Task: estimate the rSCAN result for In₄Se₃S in P3m1, no. 156.
Answer: directionally averaged hole effective mass (harmonic mean) 0.206 m₀

Task: estimate the DFT-PBEsol result for the magnesium zinc oxide Mg₂ZnO₃ in P3̄m1, no. 164 (-0.5% isotropic strain within the (112̄0) plane).
Answer: directionally averaged hole effective mass (harmonic mean) 1.066 m₀, total energy per atom referenced to zero strain 0.621 meV atom⁻¹ and average in-plane normal stress (+ tensile, − compressive) -1.820 GPa